Calculated properties

According to r2SCAN meta-GGA, In7GaPAs7 [P1] has a lattice constant a of 4.254 Å, a unit cell dimension b of 7.370 Å and a unit-cell parameter c of 14.62 Å. At the r2SCAN meta-GGA level, Nb substituting for Ti (NbTi) in δ′-dititanium nitride [I4_1/amd] (doped with 2.78% niobium) shows a lattice constant a of 4.135 Å, a unit-cell parameter c of 8.849 Å, an average distance from the dopant site to its 3 nearest neighbors of 2.141 Å and an atomic volume change ΔΩ/Ω0 of 0.267 %. According to HSE06 hybrid DFT, NaAg2TlSe2 [P-3m1] has a lattice constant a of 4.528 Å, a unit-cell parameter c of 8.420 Å, a density of 6.676 g cm⁻³, an average distance from each atom to its closest neighbor of 2.856 Å and a minimum distance between any two atoms of 2.615 Å. According to r2SCAN meta-GGA, Ga substituting for Si (GaSi) (site 4 of 5) in Ta3Si5C8 [Pm] (1 out of 10) has a lattice constant a of 5.653 Å, a unit cell dimension b of 3.196 Å, a unit-cell parameter c of 10.62 Å, an average distance from the dopant site to its 4 nearest neighbors of 2.043 Å and an atomic volume change ΔΩ/Ω0 of 1.335 %. According to r2SCAN meta-GGA, Fe3Ga [Pm-3n] has a lattice constant a of 4.620 Å. According to r2SCAN meta-GGA, In5Ga3Sb8 [P1] has a lattice constant a of 4.525 Å, a unit cell dimension b of 7.847 Å and a unit-cell parameter c of 15.68 Å. According to r2SCAN meta-GGA, Ga substituting for Zn (GaZn) (site 1 of 2) in ScZr5Zn4 [P4/mmm] (1 out of 16) has a lattice constant a of 3.307 Å, a unit-cell parameter c of 17.84 Å, an average distance from the dopant site to its 8 nearest neighbors of 2.904 Å and an atomic volume change ΔΩ/Ω0 of 0.059 %. At the r2SCAN meta-GGA level, In substituting for Si (InSi) (9-fold site) in LaNi6Si4 [P-6m2] (1 out of 12) shows a lattice constant a of 6.663 Å, a unit-cell parameter c of 3.815 Å, an average distance from the dopant site to its 9 nearest neighbors of 2.553 Å and an atomic volume change ΔΩ/Ω0 of 2.659 %. According to r2SCAN meta-GGA, MoWPt4 [C2/m] has a lattice constant a of 4.831 Å, a unit cell dimension b of 8.311 Å, a unit-cell parameter c of 2.768 Å, a density of 19.32 g cm⁻³, an average distance from each atom to its closest neighbor of 2.731 Å and a mean bond length at the W site for 12-fold coordination of 2.775 Å. According to r2SCAN meta-GGA, beta-diniobium carbide has a lattice constant a of 5.430 Å and a unit-cell parameter c of 4.946 Å. When Nb2C (P-31m) is measured, a = 5.417, c = 4.972 Å (hexagonal). According to r2SCAN meta-GGA, InAl5N4As2 [R3] has a lattice constant a of 6.016 Å and a unit-cell parameter c of 18.13 Å. At the HSE06 hybrid DFT level, Pd substituting for Al (PdAl) in magnesium aluminate spinel (1 out of 16) shows a lattice constant a of 8.114 Å, an average distance from the dopant site to its 6 nearest neighbors of 2.075 Å and an atomic volume change ΔΩ/Ω0 of 1.385 %. According to r2SCAN meta-GGA, Si substituting for C (SiC) in orthorhombic dimolybdenum carbide (doped with 12.5% silicon) has a lattice constant a of 4.769 Å, a unit cell dimension b of 6.103 Å, a unit-cell parameter c of 5.343 Å, an average distance from the dopant site to its 6 nearest neighbors of 2.336 Å and an atomic volume change ΔΩ/Ω0 of 4.075 %. According to r2SCAN meta-GGA, Sn substituting for In in LiCuIn2Se4 [I-42m] (1 in 8) has a lattice constant a of 5.909 Å, a unit-cell parameter c of 11.70 Å, an average distance from the dopant site to its 4 nearest neighbors of 2.709 Å and an atomic volume change ΔΩ/Ω0 of 0.996 %. At the HSE06 hybrid DFT level, Sn substituting for Te (SnTe) in hexagonal cadmium telluride (1 out of 18) shows a lattice constant a of 4.623 Å, a unit-cell parameter c of 7.670 Å, an average distance from the dopant site to its 4 nearest neighbors of 2.884 Å and an atomic volume change ΔΩ/Ω0 of 0.352 %. According to r2SCAN meta-GGA, Cd substituting for Ga (CdGa) (5-fold site) in LaAu4Ga3 [P4/mmm] (1 out of 12) has a lattice constant a of 4.517 Å, a unit-cell parameter c of 7.994 Å, an average distance from the dopant site to its 5 nearest neighbors of 2.751 Å and an atomic volume change ΔΩ/Ω0 of 1.228 %. According to DFT (PBEsol), Rh substituting for Co in Ru2Ir9Co [P4/mmm] (1 in 4) has a lattice constant a of 3.798 Å, a unit-cell parameter c of 11.39 Å, an average distance from the dopant site to its 12 nearest neighbors of 2.696 Å and an atomic volume change ΔΩ/Ω0 of 0.477 %. According to r2SCAN meta-GGA, NaICl2 [R-3m] has a lattice constant a of 4.338 Å and a unit-cell parameter c of 23.36 Å. At the r2SCAN meta-GGA level, CaY2ZrP4 [P2/m] shows a lattice constant a of 6.816 Å, a unit cell dimension b of 3.954 Å and a unit-cell parameter c of 6.896 Å. At the r2SCAN meta-GGA level, a substitutional Ta atom (TaY) in hcp yttrium (1 out of 36) shows a lattice constant a of 3.653 Å, a unit-cell parameter c of 5.669 Å, an average distance from the dopant site to its 12 nearest neighbors of 3.457 Å and an atomic volume change ΔΩ/Ω0 of -2.022 %. At the r2SCAN meta-GGA level, Rh substituting for Ag in chalcopyrite AgInS2 [I-42d] (25% Rh) shows a lattice constant a of 5.880 Å, a unit-cell parameter c of 11.15 Å, an average distance from the dopant site to its 4 nearest neighbors of 2.427 Å and an atomic volume change ΔΩ/Ω0 of -2.216 %. According to r2SCAN meta-GGA, HfMoO4 [Cmmm] has a lattice constant a of 6.700 Å, a unit cell dimension b of 6.714 Å, a unit-cell parameter c of 3.210 Å, a density of 7.784 g cm⁻³, an average distance from each atom to its closest neighbor of 2.039 Å and a minimum distance between any two atoms of 2.023 Å. At the r2SCAN meta-GGA level, Nb substituting for Sc (NbSc) (site 1 of 3) in Sc3Zr [C2/m] (1 out of 24) shows a lattice constant a of 6.493 Å, a unit cell dimension b of 6.495 Å, a unit-cell parameter c of 9.623 Å, an average distance from the dopant site to its 12 nearest neighbors of 3.153 Å and an atomic volume change ΔΩ/Ω0 of -1.176 %. According to r2SCAN meta-GGA, Se substituting for Br in Cs2MoBr6 [Fm-3m] (1 in 24) has a lattice constant a of 10.84 Å, a ⟨dNN⟩ at the dopant site of 2.255 Å and an atomic volume change ΔΩ/Ω0 of 0.564 %.